Simulation summary

| Compound | Symmetry | Functional | Remark | Formation energy referenced to the I-42m phases of BeCu2GeTe4 and BeAg2GeTe4 [meV per atom] |
|---|---|---|---|---|
| BeCuAgGeTe4 | I-4 | DFT-LDA | doubtful: it includes the strain energy of another functional's geometry | -4.653 |